First-principles data

Q³ α-cristobalite SiO2(101) surface (4.9 SiOH nm⁻²), band of the symmetric C-H stretch of CH3 bonded to Si (3 modes per cell) at the reacting site before the step O-SiMe3* + AlMe2(OiPr) → O-AlMe(OiPr)* + SiMe4 (earlier: SiMe3(NMe2) binds at O-H and loses NMe2 as HNMe2), supercell cross-section 1.6 nm² by r²SCAN+rVV10 (remark: not checked against measurements) -> out-of-plane IR intensity per cell 2.1 km/mol